According to ωB97M-V//r2SCAN+rVV10, HI on α-cristobalite SiO2(101) with 2.4 trimethylsiloxy and 2.4 OH groups per nm² (molecular adsorption, coverage 0.61 nm⁻²) (remark: not checked against measurements; one of several forms of this termination) has an adsorbate binding energy Eb (more negative = stronger binding) of -0.37 eV.